tetragonal GaAl4P2As3 (space group #119) by SCAN+rVV10 → volume 22 Å³ per atom